TiSnS₄ [P-3m1, trigonal]; PBE (remark: doubtful: it includes the strain energy of another functional's geometry); formation energy from the elements: -0.79 eV per atom
NaAlSi [P4/nmm, tetragonal], (110) in-plane biaxial strain of -1%; PET-OMat-S (machine-learned potential) (remark: without LO-TO splitting); top zone-centre optical mode: 378 cm⁻¹